DFT results

Within r2SCAN+rVV10, a surface Rh atom (bonded to 9 Rh, and to O of the adsorbate; 0.1 Å above the adsorbate-free surface's top heavy atom) beside reacted HCOOH (split into CHO2 (on Rh) and H (on Rh)) on pristine rhodium (111) substrate (1.01 nm⁻² coverage) (remark: other products may be lower) is found to have a length of the shortest rhodium–rhodium bond of 2.65 Å, a largest bond length d(Rh–Rh) of 2.74 Å and a surface–adsorbate Rh–O bond length of 2.13 Å.